Calculated properties

decomposition of CH3CH2I* to CH2CH2I* + H* on the (0001) surface of ruthenium precovered with ethylbenzene at 1.3 molecules per square nanometer, 1.59 nm² cell, PhEt: ethylbenzene | harmonic transition-state theory on optB88-vdW//rev-vdW-DF2 (remark: the same calculation in rev-vdW-DF2 missed its lab check on clean surfaces' barriers; may be too fast, as any rise to the separated fragments isn't counted; a reactant or product has no intact minimum; further bonds break past the saddle) | decadic logarithm of the forward rate coefficient in s⁻¹ at 200 °C 12.2 | decadic logarithm of the forward rate coefficient in s⁻¹ at 300 °C 12.3 | decadic logarithm of the forward rate coefficient in s⁻¹ at 400 °C 12.4
α-cristobalite SiO2(101) at 4.9 NH2/nm², etch step (*O)3Si(NH2) + H2O(g) → (*O)2Si(NH2)(OH) + *OH (H2O breaking the Si-O back bond), simulation box with 1.63 nm² in-plane area | rev-vdW-DF2//r²SCAN+rVV10 (remark: not checked against measurements; the surface is metastable, as it has a lower form) | pre-reaction adsorption energy (negative = favorable) -0.48 eV | product energy relative to the separated reactants -0.08 eV
TaN in P-62m, (0001) surface, ε-phase structure, 17.5 Å slab, relaxed in the 1×1 cell, a cut that shares one atomic plane's atoms between the two sides, with N outermost on one side and Ta and N on the other, on the side cut with Ta and N outermost, for the Ta atom 1.25 Å below the outermost atom | DFT-r2SCAN (remark: r2SCAN probably overstates the clean faces' magnetism) | atomic displacement along the outward surface normal from the bulk-truncated position 0.06 Å | lateral atomic relaxation from the bulk-truncated position 0.01 Å | Bader charge 1.76 e | shortest tantalum-nitrogen distance 2.017 Å | atomic magnetic moment 0.00 μB
HBr adsorbate on bixbyite In2O3(111) bearing 10.1 F per nm² from fluorination, coverage 0.56 × 10¹⁴ cm⁻², molecular state | rev-vdW-DF2//r²SCAN+rVV10 (remark: not checked against measurements; one of several forms of this termination; at best metastable, as a reacted form is lower in r2SCAN+rVV10) | energy of adsorption, negative when adsorption is favorable -0.48 eV
AlN in F-43m, cleavage on the (100) plane, cut between atomic planes 1.09 Å apart, with N outermost on one side and Al on the other | DFT-r2SCAN | surface broken bond density Db 21.0 per nm² | elastic stiffness C′_33 (x′_3 along the plane normal) 310 GPa
the reaction Si2Cl6* → 2 SiCl3* on Si-terminated TaSi2(10-12) precovered with 6.5 CH3 per nm², 1.53 nm² cell | harmonic transition-state theory on optB88-vdW//rev-vdW-DF2 (remark: the same calculation in rev-vdW-DF2 missed its lab check on clean surfaces' barriers; the surface itself rearranges; the barrier may be too low, as DFT didn't follow the whole path; may be too fast, as any rise to the separated fragments isn't counted) | decadic logarithm of the forward rate coefficient in s⁻¹ at 200 °C -5.0 | decadic logarithm of the forward rate coefficient in s⁻¹ at 300 °C -1.6 | decadic logarithm of the forward rate coefficient in s⁻¹ at 400 °C 0.8 | log₁₀ of the reaction probability per gas-surface collision at 300 °C, without blocking by the layer -13.0
Ge–O cleavage reaction GeF3–OSi(OH)3 + HF + H3O⁺ in water (germanium silicate cluster model), 3 extra explicit H2O, [preassociated etchant] = 1 M, associative mechanism | PBE0-D3(BJ)/SMD//B3LYP-D4 (remark: this method missed its lab check) | G_rel of the reactant complex (RC) at 25 °C, with the infinitely separated reactants set to zero 16.3 kJ mol⁻¹ | relative Gibbs energy of intermediate 1 (adduct, 25 °C, separated reactants = 0) -15.1 kJ mol⁻¹ | Gibbs energy of the Ge–O bond-forming transition state (TS2) at 25 °C measured from the reactants at infinite separation 8.4 kJ mol⁻¹ | G(INT2, adduct) − G(separated reactants) at 25 °C -15.1 kJ mol⁻¹ | G_rel of the 3rd TS (H transfer, T = 25 °C, zero at separated reactants) -11.7 kJ mol⁻¹ | G(INT3, adduct) − G(separated reactants) at 25 °C -16.7 kJ mol⁻¹
amorphous In-Zn oxide (In:Zn = 1:1), O atom (bonded to 2 In and 2 Zn; 3.30 Å from the defect) at an O vacancy (charge +2; the missing O was bonded to 2 In and 2 Zn; nearest metals In at 2.4 Å, In at 2.7 Å, Zn at 2.7 Å, Zn at 2.7 Å and Zn at 2.7 Å) | LAK on r²SCAN geometries (remark: such values missed their lab check; a learned potential made the glass) | ¹⁷O NMR quadrupolar coupling parameter C_Q -1.60 MHz
(111) surface of iridium with 25% of its fcc hollows occupied by oxygen in a 2×2 superstructure, surface O atom (bonded to Ir, and to Ti of the adsorbate; 0.7 Å above the adsorbate-free surface's top heavy atom) beside intact adsorbed Ti(OMe)4, at a coverage of 0.98/nm² | RPBE ΔSCF on r²SCAN+rVV10 geometries (remark: its lab check passed, but had no case like this; a bond of the surface opens) | O 1s core-level binding energy (CLBE, Fermi-level reference, aligned to one measured peak) 529.41 eV
bare monoclinic-phase HfO2 (-111) substrate, surface Hf atom (bonded to 6 O, and to Cl of the adsorbate; 1.3 Å below the adsorbate-free surface's top heavy atom; one of 4 alike) beside reacted SiMeCl3 (split into CH3Cl2Si (on Hf and O) and Cl (on Hf)), at a coverage of 0.76/nm² | PBEsol ΔSCF on r²SCAN+rVV10 geometries (remark: its lab check passed, but had no case like this; its calibration, in a metal, may not carry over; other products may be lower; less sure for a transition metal in a compound) | Hf 4f7/2 core ionization energy (relative to the vacuum level of the surface with no adsorbate, calibrated using one experimental peak) 21.37 eV
H2 on CH-precovered (4.8 nm⁻²) Si-terminated tetragonal WSi2(112), slab area 1.24 × 10⁻¹⁴ cm² per cell | rev-vdW-DF2 (remark: the surface itself rearranges) | hydrogen–hydrogen bond length in the adsorbate 0.75 Å
O vacancy with one H inside, in amorphous InYO (cation ratio In:Y = 5:1), EF at the CBM, chemical potentials referenced to ½O2 and ½H2 | DD-PBE0 (remark: a learned potential made the glass; not checked against measurements) | root-mean-square deviation of the formation energy from its site average, charge +1 0.22 eV